LDA run on antipolar orthorhombic (Pbca) ZrO2 with Er on 12.5% of the cation sites and compensating vacancies on 3.12% of the O sites, stress-free, one quasi-random Zr28Er4O62 cell (remark: not checked against measurements; a more distorted form of the stress-free polar phase is lower) finished: energy above the polar orthorhombic phase (Pca2_1) = -19.2 meV per formula unit
r²SCAN on r²SCAN+rVV10 geometries run on NiSi(010) (clean surface, Pnma indexing, b = shortest axis), intact adsorbed aniline, coverage 0.89 per nm² (remark: the thin slab distorts; the surface is metastable, as it has a lower form) finished: work function of the adsorbate-covered surface = 3.65 eV
RPBE//rev-vdW-DF2 run on decomposition of surface-bound CH3C(O)CHCHCHCH to surface-bound CH2C(O)CHCHCHCH and hydrogen adatom on Ir(211) (remark: not checked against measurements) finished: Δ_rE for separately adsorbed species = -0.39 eV
DD-RSH-CAM + a hydrogenic model with r²SCAN's band mass run on YAl3N4 in Cm, Si dopant on an Y site, an ordered alloy (remark: this method missed its lab check) finished: E(+/0) - E_VBM = 4.23 eV, E_CBM - E(+/0) = 0.04 eV
r²SCAN on HSE06 geometries run on AlN (aluminum nitride), vacant Al site, charge -2, spin 1/2, about Cs symmetry finished: total aluminum spin population = 0.00 electrons, total nitrogen spin population = 1.00 electrons
r²SCAN ΔSCF on r²SCAN+rVV10 geometries run on amorphous SiO2 with 4.1 OH groups/nm², Zr atom (in a molecule with no bond to the surface; bonded to 4 N) of intact adsorbed Zr(NEtMe)4, coverage 0.69 per nm² (remark: its lab check passed, but had no case like this; one small patch, and a learned potential made the glass; the surface is metastable, as it has a lower form; its calibration, in a metal, may not carry over; at best metastable, as a reacted form is lower; less sure for a transition metal in a compound) finished: Zr 3d5/2 binding energy (referenced to the vacuum level of the adsorbate-free surface, calibrated to one measured line) = 186.00 eV
PBEsol run on the (210) twin boundary in monoclinic ZrO2 (remark: not checked against measurements) finished: GB energy = 1.603 J/m2
CCSD(T)//ωB97X-D3(BJ) run on BClBr + Br⁻ channel of DEA to gaseous BClBr2 (remark: not checked against measurements) finished: thermochemical reaction threshold ΔE(0 K) = 0.95 eV
r²SCAN+rVV10 run on clean Mo(110) surface, reaction Hf(NMe2)4 → C8H23HfN4* + H* (by C-H scission; Hf(NMe2)4 = tetrakis(dimethylamido)hafnium) at a full inhibitor layer of butanal (bound by butanal → C4H7O* + ½ H2; 5.9 per nm²), less one molecule per cell,, 1.54 nm² cell finished: atoms-in-molecules (AIM) charge of the reacting Mo atom at the transition state = 0.09 e, atoms-in-molecules (AIM) charge of the reacting C atom at the transition state = 0.49 e, atoms-in-molecules (AIM) charge of the reacting H atom at the transition state = -0.29 e
rev-vdW-DF2 run on HI adsorbate on a tetragonal MoSi2(112) slab with Si termination and a pre-existing Si adlayer of 7.3 atoms/nm², 1.24 nm² cell (remark: this method missed its lab check on clean surfaces; an adsorbed state may be short-lived; the search may have missed a lower arrangement of the layer) finished: adsorption energy (negative values indicate binding) = -0.50 eV
r²SCAN with semicore states run on a-InGaO (In:Ga = 2:1), Ga atom (bonded to 6 O at 1.90 to 2.13 Å), defect-free, quenched sample 2 (remark: such values missed their lab check; a learned potential made the glass) finished: ⁷¹Ga quadrupolar coupling constant C_Q = 9.4 MHz
ωB97M-V/SMD//B3LYP-D4 run on the aqueous cleavage of the Si-N bond of SiH(NH2)2-NHSiH3 (a cluster model of hydrogen-rich nitride or polysilazane) by H3PO4, 3 further explicit waters, etchant at 1 mol/L, associative path (remark: this method missed its lab check) finished: electronic energy of the third intermediate (an adduct) with respect to the isolated reactants = -135.6 kJ mol⁻¹, electronic energy of the 4th TS (H is transferred) minus the sum of the electronic energies of the isolated reactants = -127.5 kJ mol⁻¹, electronic energy change from the separate reactants to the fourth intermediate (adduct) = -178.8 kJ mol⁻¹, ΔE_elec(separated reactants → TS5, Si–N bond breaking) = -154.9 kJ mol⁻¹, E_el(product complex) − E_el(separated reactants) = -177.7 kJ mol⁻¹